First-principles data

Formula & Symmetry & Case & Method & Length of the most stretched Si–Sn bond at 0% shear strain [Å] & Length of the most stretched Si–Sn bond at 1.4% shear strain [Å] & Length of the most stretched Si–Sn bond at 3.5% shear strain [Å] & Length of the most stretched Si–Sn bond at 7% shear strain [Å] & Length of the most stretched Si–Sn bond at 10.5% shear strain [Å] & Length of the most stretched Si–Sn bond at 14% shear strain [Å] \\
\hline
Si & Fd$\bar{3}$m & ordered alloy with Sn on 1 of 8 Si sites, electrically neutral P$\bar{4}$3m cell of Si$_{7}$Sn, shear loading along [11$\bar{2}$] on (111), fully relaxed apart from the imposed shear & DFT (r2SCAN) & 2.529 & 2.529 & 2.530 & 2.534 & 2.540 & 2.547 \\